Calculated properties

Crystal	Space group	Functional	net magnetization [μB per atom]
YZr3N	Pmn21	r²SCAN	0.0